* C₆H₅BF₂O₂ [P2₁/c, No. 14]: r²SCAN+rVV10 electrons per atom (filled shells, C 2p) 2.7, band centre from the valence band top (filled shells, C 2p) -4.66 eV, electrons per atom (filled shells, H 1s) 0.6, band centre from the valence band top (filled shells, H 1s) -6.30 eV, electrons per atom (filled shells, B 2p) 1.3, band centre from the valence band top (filled shells, B 2p) -5.18 eV